Computed values

orthorhombic ThFe₃Al₂ [Cmmm]
functional: DFT-r2SCAN
shear modulus: 66 GPa
Young's modulus: 165 GPa

orthorhombic PrSn₂ (110) [Cmmm]
functional: r2SCAN+rVV10
workfunction: 4.10 eV

monoclinic TlBiP₂S₆ [P2₁]
functional: r2SCAN+rVV10
reaction energy for loss of solid sulfur: 0.58 eV per S atom
relative mass loss Δm/m0 for the first S removal step: 8.4 %

tetragonal Ca₄Sb₂Te [I4̄2d]
functional: r2SCAN+rVV10
K0: 42 GPa

tetragonal K₆Co₂O₅ [P4₂/mnm]
functional: DFT-HSE06
computed smallest valence-to-conduction band separation at the same k-point: 2.92 eV

tetragonal YCu₄Al₂ [I4/mmm]
functional: DFT-r2SCAN
shear modulus: 59 GPa
Young's modulus: 153 GPa

orthorhombic Dy₆CoTe₂ [Amm2], spin-paired calculation
functional: DFT-r2SCAN
V/N: 26.1 Å³ per atom

monoclinic KCl₅ [Cm]
functional: rev-vdW-DF2
mass density: 2.01 g/cm3

orthorhombic NbNi₁₂Sb₃ [Pmm2]
functional: DFT-r2SCAN
V/N: 12.4 Å³ per atom

trigonal BaIn₂C₂ [P3̄m1]
functional: the Wannier-Mott model (on r2SCAN's masses and permittivity)
remark: by the Wannier-Mott model
computed electron–hole binding energy counted in the optical gap E_opt: 0.00 eV

trigonal Sc₃Cu₂Ga (112̄1) [P3̄m1]
functional: DFT-r2SCAN
E_surf: 1.55 J m⁻²

monoclinic Mg₃Ag₇Hg₂ (221̄) [C2/m]
functional: DFT-r2SCAN
workfunction: 4.29 eV

monoclinic Pd₅Se₂ [C2/c]
functional: DFT-r2SCAN
filled d-band upper edge position: -0.91 eV

orthorhombic YMnB₄ [Pbam]
functional: DFT-r2SCAN
K0: 189 GPa

tetragonal Cu₃SbTe₄ [I4̄2m]
functional: DFT-HSE06
computed bandgap energy: 0.00 eV

tetragonal NiPt₈ (301) [I4/mmm]
functional: DFT-r2SCAN
E_surf: 1.71 J m⁻²

ZrCoSn [P-62m], (20-21) surface
functional: DFT-r2SCAN
E_surf: 1.64 J m⁻²

tetragonal BaMg₄Si₃ [P4/mmm]
functional: DFT-r2SCAN
K0: 55 GPa

monoclinic Ti₂Sn₃O₁₀ [P2₁]
functional: DFT-HSE06
V/N: 11.4 Å³ per atom

In2Ga4O9 [P-3c1]
functional: DFT-r2SCAN
E_form: -1.96 eV per atom

monoclinic Ca₂Au₂Al [C2/c]
functional: DFT-r2SCAN
V/N: 23.3 Å³ per atom

tetragonal Na₃AuO₂ [P4₂/mnm]
functional: DFT-r2SCAN
mass density: 4.65 g/cm3
energy relative to competing phases: -42 meV atom⁻¹
crystal binding energy relative to isolated atoms: 3.26 eV per atom

triclinic Li₄MnFe₃(BO₃)₄ [P1]
functional: DFT-HSE06
computed smallest valence-to-conduction band separation at the same k-point: 3.38 eV

tetragonal SrNiAl₄Si₂ [P4/mmm]
functional: DFT-r2SCAN
K0: 91 GPa

tetragonal NiZn₃ [I4/mmm]
functional: DFT-r2SCAN
E_form: -0.17 eV per atom

Ba4SnS5 [I4]
functional: G0W0@r2SCAN (with r2SCAN's spin-orbit coupling added)
computed lowest direct energy gap at the G0W0 level including spin–orbit interaction: 3.50 eV
computed minimum direct gap minus fundamental gap from G0W0 with spin-orbit coupling: 0.38 eV

δ-tripotassium hexafluoroaluminate
functional: AFQMC on cohesion (with the RPA's size correction)
E_coh (AFQMC): 4.58 eV per atom
correlation fraction of the cohesive energy (E_coh^corr/E_coh): 25.9 %

monoclinic Rb₃Hg₄Bi₂ (111) [C2/m]
functional: r2SCAN+rVV10
workfunction: 3.15 eV

CaBe2Ge2-type BaPt₂As₂ (110)
functional: DFT-r2SCAN
E_surf: 0.66 J m⁻²

Cr3MnAl2 [P4mm], (001) surface
functional: DFT-r2SCAN
E_surf: 1.80 J m⁻²

L12 FePd₃ (110) [Pm3̄m]
functional: DFT-r2SCAN
E_surf: 1.86 J m⁻²

monoclinic magnesium wolframate (010)
functional: r2SCAN+rVV10
E_vac − E_VBM: 7.31 eV